Simulation summary

Calculations on a Ga atom (neighbours O at 1.86, 1.88 and 1.89 Å; nearest metal Ga at 2.92 Å; 1.85 Å from the defect) with the most spin in its sphere at an O vacancy (charge +1; the missing O was bonded to 3 Ga; nearest metals Ga at 1.8 Å, Ga at 1.8 Å, Ga at 1.9 Å, Ga at 3.4 Å and Ga at 3.5 Å) in Ga2O3 in the amorphous phase with LAK on r²SCAN geometries (remark: a learned potential made the glass; this form is never the stable one in HSE06) yield a local s spin magnetization inside the PAW sphere of 0.132 electrons, a p-electron spin moment of the atom within its PAW sphere of 0.118 electrons and a n_d↑ − n_d↓ in the atom's PAW sphere of 0.005 electrons.

With LAK on r²SCAN geometries, we obtain for an O atom (neighbours Ga at 1.89 Å (which has 4 O), Ga at 1.91 Å (4 O), Ga at 1.96 Å (4 O); 1.65 Å from the defect) at an O vacancy (charge +1; the missing O was bonded to 3 Ga; nearest metals Ga at 1.6 Å, Ga at 1.8 Å, Ga at 1.9 Å, Ga at 3.3 Å and Zn at 3.5 Å) in amorphous Ga-Zn oxide (Ga:Zn = 2:1) (remark: a learned potential made the glass; it may ionize in a larger cell; this form is never the stable one in HSE06) a local s spin magnetization inside the PAW sphere of 0.015 electrons and a p-electron spin moment of the atom within its PAW sphere of 0.048 electrons.